DFT results

With r²SCAN+U, we obtain for F2 Li3 Ni1 O2 [I4/mmm, #139] (remark: the magnetic order is undecided) a largest atomic moment of 1.35 μB, a magnetisation of 0.18 T, a size of the spin polarisation at Fermi level of 99 % and a lead of parallel spins over the best other order of 0.0 meV per magnetic atom.

With r2SCAN meta-GGA, we obtain for Sr2Fe3As4 [P2/c] (remark: the magnetic order is undecided) a largest atomic moment of 2.98 μB, a magnetisation of 0.00 T, a size of the spin polarisation at Fermi level of 0.0 % and a lead of parallel spins over the best other order of -215.9 meV per magnetic atom.

With r2SCAN meta-GGA, we obtain for Co3 Li2 O6 [C2/m, #12] (remark: the magnetic order is undecided) a largest atomic moment of 0.25 μB, a magnetisation of 0.00 T, a size of the spin polarisation at Fermi level of 0.0 % and a lead of parallel spins over the best other order of -1 meV per magnetic atom.

With r2SCAN meta-GGA, we obtain for Ag1 Ba1 F4 [Cmc21, #36] a largest atomic moment of 0.43 μB, a magnetisation of 0.00 T and a lead of parallel spins over the best other order of -66 meV per magnetic atom.